Relaxed structures from a DFT study of Si on Al's site next to Ti on Al's site in AlN (P63mc)

They can include metastable forms, forms that only their symmetry keeps from distorting, and reference structures, such as a clean host or a free molecule. Many lattices were held, and may come from another functional. Learned potentials proposed many of the starting structures, and made any amorphous part.

A supercell with the defect (78 Al, 80 N, 1 Si and 1 Ti atoms, net moment 2 μB), relaxed in HSE06:
160
Lattice="-12.4285 0 0 6.2142 -5.3817 9.9579 -1.5536 13.4542 0" pbc="T T T"
Al -12.429 1.793 0.003
Al -9.318 1.79 0
Al -10.876 4.476 0
Al -7.77 4.485 0.004
Al -4.661 4.486 0.004
Al -12.429 7.178 0.045
Al -3.108 7.177 0.002
Al -7.771 9.866 0.011
Al -12.429 12.557 0.004
N -10.875 -0.895 1.905
N -7.762 -0.895 1.894
N -4.662 -0.9 1.883
N -1.557 -0.892 1.898
N -9.319 1.788 1.899
N -6.216 1.796 1.9
N -3.109 1.797 1.907
N -0.003 1.8 1.914
N -10.882 4.462 1.896
N -7.771 4.485 1.907
N -4.655 4.482 1.914
N -1.558 4.469 1.872
N -9.307 7.185 1.879
N -6.214 7.178 1.892
N -3.111 7.173 1.9
N -10.858 9.877 1.88
N -7.765 9.864 1.904
N -4.66 9.858 1.9
N -1.568 9.878 1.882
N -0.003 7.174 1.981
Al -10.874 0.899 2.49
Al -7.765 0.895 2.488
Al -4.664 0.89 2.475
Al -1.558 0.894 2.487
Al -9.322 3.579 2.493
Al -6.216 3.585 2.49
Al -3.099 3.586 2.474
Al -0.017 3.597 2.472
Al -1.584 6.245 2.493
Al -10.835 6.259 2.49
Al -7.765 6.283 2.493
Al -4.667 6.283 2.491
Al -9.324 8.97 2.495
Al -6.213 8.968 2.493
Al -3.098 8.966 2.49
Al -0.001 9.022 2.495
Al -10.868 11.666 2.493
Al -7.765 11.662 2.485
Al -4.663 11.658 2.477
Al -1.558 11.666 2.491
N -10.699 6.183 4.335
N 0.008 9.195 4.338
N -6.209 -1.79 4.389
N -3.108 -1.797 4.385
N -0.022 -1.751 4.388
N -9.3 -1.743 4.391
N -7.757 0.903 4.39
N -4.659 0.897 4.384
N -1.563 0.902 4.39
N 1.54 0.922 4.392
N -9.32 3.554 4.393
N -6.201 3.583 4.391
N -3.049 3.581 4.425
N -0.109 3.64 4.422
N -1.756 6.045 4.372
N -7.737 6.276 4.389
N -4.694 6.274 4.388
N -3.091 8.949 4.396
N -9.319 8.975 4.394
N -6.21 8.971 4.392
Ti -0.01 7.182 4.786
Al -7.753 -0.882 4.985
Al -4.659 -0.902 4.978
Al -1.565 -0.891 4.98
Al 1.55 -0.888 4.974
Al -9.314 1.779 4.986
Al -6.211 1.793 4.981
Al -3.112 1.762 4.991
Al -0.02 1.787 4.985
Si -1.604 4.449 4.983
Al -7.769 4.484 4.975
Al -4.669 4.497 4.983
Al 1.578 4.481 4.986
Al -3.148 7.147 4.986
Al -9.289 7.169 4.985
Al -6.218 7.181 4.986
Al -7.765 9.869 4.979
Al -4.653 9.861 4.978
Al -1.553 9.912 4.981
Al 1.566 9.916 4.985
N -1.565 4.467 6.767
N -6.211 -3.588 6.88
N -3.105 -3.59 6.879
N -0.003 -3.578 6.884
N 3.116 -3.575 6.886
N -7.762 -0.89 6.889
N -4.658 -0.896 6.881
N -1.557 -0.895 6.881
N 1.551 -0.892 6.877
N -6.211 1.794 6.882
N -3.113 1.786 6.884
N -0.005 1.795 6.877
N 3.11 1.788 6.886
N -7.766 4.482 6.88
N -4.662 4.483 6.878
N 1.552 4.477 6.876
N -9.312 7.177 6.885
N -6.213 7.177 6.884
N -3.114 7.17 6.877
N -0.002 7.175 6.968
Al -1.542 6.297 7.447
Al -6.212 -1.797 7.467
Al -3.106 -1.797 7.47
Al 0 -1.792 7.472
Al 3.106 -1.789 7.468
Al -7.762 0.901 7.48
Al -4.669 0.892 7.483
Al -1.556 0.891 7.474
Al 1.555 0.896 7.47
Al -6.218 3.583 7.476
Al -3.124 3.577 7.459
Al 0.009 3.585 7.456
Al 3.107 3.586 7.468
Al -7.768 6.28 7.471
Al -4.665 6.282 7.474
Al 1.545 6.29 7.461
Al -6.214 8.971 7.471
Al -3.101 8.969 7.465
Al 0.004 8.961 7.458
Al 3.106 8.971 7.469
N -3.099 3.591 9.344
N -0.012 3.594 9.35
N -4.662 -4.483 9.374
N -1.552 -4.487 9.366
N 1.553 -4.472 9.376
N 4.661 -4.482 9.375
N -6.213 -1.797 9.365
N -3.106 -1.795 9.37
N -0.001 -1.787 9.376
N 3.103 -1.789 9.369
N -4.667 0.898 9.387
N -1.553 0.896 9.366
N 1.551 0.899 9.37
N 4.668 0.903 9.384
N -6.212 3.582 9.38
N 3.104 3.584 9.364
N -7.764 6.28 9.368
N -4.664 6.281 9.366
N -1.568 6.257 9.355
N 1.565 6.269 9.374
Al 4.661 -0.9 9.94
Al -0.001 7.172 9.921
Al 0.001 -3.587 9.955
Al 3.104 -3.586 9.954
Al -3.102 1.798 9.951
Al -0.003 1.797 9.954
Al -4.654 4.489 9.952
Al 1.553 4.485 9.955
Al 4.655 4.488 9.954
Al -3.106 7.172 9.953
Al 3.107 7.174 9.955
